DFT results

- Na3PaPu2Te6 (C2/m): r2SCAN+rVV10 states at Fermi level with spin-orbit coupling 0.73 per eV per atom
- monoclinic Au<sub>5</sub>PdMg<sub>4</sub> (C2/m, No. 12): DFT (r2SCAN) states at Fermi level with spin-orbit coupling 0.30 per eV per atom
- tetragonal Ir<sub>3</sub>RhLa<sub>2</sub>Si<sub>4</sub> (P-4m2, No. 115): DFT (r2SCAN) states at Fermi level with spin-orbit coupling 0.37 per eV per atom, cohesive energy with spin-orbit coupling 6.19 eV/atom
- orthorhombic Ru<sub>4</sub>TaTi<sub>3</sub> (Pmmm, No. 47): DFT (r2SCAN) states at Fermi level with spin-orbit coupling 0.29 per eV per atom, cohesive energy with spin-orbit coupling 6.47 eV/atom
- orthorhombic IrLa<sub>3</sub>Sb (Pnma, No. 62): r2SCAN+rVV10 states at Fermi level with spin-orbit coupling 0.54 per eV per atom
- tetragonal AuCu<sub>2</sub>Y<sub>5</sub> (I4/mcm, No. 140): DFT (r2SCAN) states at Fermi level with spin-orbit coupling 1.03 per eV per atom
- tetragonal BiNi<sub>4</sub>Sr<sub>2</sub>Sb<sub>3</sub> (P-4m2, No. 115): DFT (r2SCAN) states at Fermi level with spin-orbit coupling 0.58 per eV per atom
- tetragonal CoHf<sub>4</sub>Si (P4/mcc, No. 124): DFT (r2SCAN) states at Fermi level with spin-orbit coupling 1.03 per eV per atom, cohesive energy with spin-orbit coupling 6.02 eV/atom
- rhombohedral Fe<sub>8</sub>WZr<sub>3</sub> (R3m, No. 160): DFT (r2SCAN) states at Fermi level with spin-orbit coupling 0.65 per eV per atom, cohesive energy with spin-orbit coupling 5.17 eV/atom
- tetragonal ZnPt<sub>9</sub>Rh<sub>2</sub> (P4/mmm, No. 123): DFT (r2SCAN) states at Fermi level with spin-orbit coupling 1.26 per eV per atom, cohesive energy with spin-orbit coupling 4.99 eV/atom
- La2Ir2Sn (Immm): DFT (r2SCAN) states at Fermi level with spin-orbit coupling 0.70 per eV per atom
- monoclinic IrSc<sub>2</sub>Ge (P2<sub>1</sub>/m, No. 11): DFT (r2SCAN) states at Fermi level with spin-orbit coupling 0.48 per eV per atom
- orthorhombic Zr<sub>7</sub>Hf<sub>3</sub> (Immm, No. 71): DFT (r2SCAN) states at Fermi level with spin-orbit coupling 1.08 per eV per atom, cohesive energy with spin-orbit coupling 5.66 eV/atom
- tetragonal GaAu<sub>2</sub>Ca<sub>3</sub> (P4/mmm, No. 123): DFT (r2SCAN) states at Fermi level with spin-orbit coupling 0.62 per eV per atom
- tetragonal Ga<sub>2</sub>CuPtLa (P4/nmm, No. 129): DFT (r2SCAN) states at Fermi level with spin-orbit coupling 0.54 per eV per atom
- orthorhombic Sc<sub>4</sub>CBiSb (Cmcm, No. 63): DFT (r2SCAN) states at Fermi level with spin-orbit coupling 0.71 per eV per atom
- Hf3Zr3AlSb2 (P-62m): DFT (r2SCAN) states at Fermi level with spin-orbit coupling 0.31 per eV per atom
- monoclinic AlBiS<sub>2</sub> (C2/c, No. 15): DFT (r2SCAN) states at Fermi level with spin-orbit coupling 0.12 per eV per atom
- orthorhombic Au<sub>2</sub>LaCa<sub>3</sub> (Pmc2<sub>1</sub>, No. 26): DFT (r2SCAN) states at Fermi level with spin-orbit coupling 0.58 per eV per atom
- hexagonal ZnPtLa (P-62m, No. 189): DFT (r2SCAN) states at Fermi level with spin-orbit coupling 0.69 per eV per atom, cohesive energy with spin-orbit coupling 4.43 eV/atom
- Sc7Sb (Fm-3m): DFT (r2SCAN) states at Fermi level with spin-orbit coupling 0.98 per eV per atom
- WMo3 (Cmcm): DFT (r2SCAN) states at Fermi level with spin-orbit coupling 0.49 per eV per atom
- hexagonal niobium ditelluride (P-6m2, No. 187): r2SCAN+rVV10 states at Fermi level with spin-orbit coupling 0.51 per eV per atom
- hexagonal Ga<sub>3</sub>PtCa<sub>2</sub> (P6<sub>3</sub>/mmc, No. 194): DFT (r2SCAN) states at Fermi level with spin-orbit coupling 0.32 per eV per atom
- cubic Ta<sub>4</sub>AlS<sub>8</sub> (F-43m, No. 216): DFT (r2SCAN) states at Fermi level with spin-orbit coupling 0.48 per eV per atom, cohesive energy with spin-orbit coupling 5.61 eV/atom
- rhombohedral Ga<sub>12</sub>Pt<sub>6</sub>Ca (R-3m, No. 166): DFT (r2SCAN) states at Fermi level with spin-orbit coupling 0.17 per eV per atom
- La2Au6Al (P-3m1): DFT (r2SCAN) states at Fermi level with spin-orbit coupling 0.39 per eV per atom
- Y2MgSnC (P4/mmm): DFT (r2SCAN) states at Fermi level with spin-orbit coupling 0.09 per eV per atom
- orthorhombic Sn<sub>2</sub>GaIn<sub>2</sub>Zn (Ibam, No. 72): DFT (r2SCAN) states at Fermi level with spin-orbit coupling 0.44 per eV per atom
- tetragonal ZnIr<sub>3</sub>W<sub>2</sub> (P4/mmm, No. 123): DFT (r2SCAN) states at Fermi level with spin-orbit coupling 0.45 per eV per atom, cohesive energy with spin-orbit coupling 6.28 eV/atom
- tetragonal AuIr<sub>2</sub>Ta<sub>2</sub> (P4/mbm, No. 127): DFT (r2SCAN) states at Fermi level with spin-orbit coupling 0.52 per eV per atom
- tetragonal ZnAu<sub>2</sub>Rh (P4/mmm, No. 123): DFT (r2SCAN) states at Fermi level with spin-orbit coupling 0.52 per eV per atom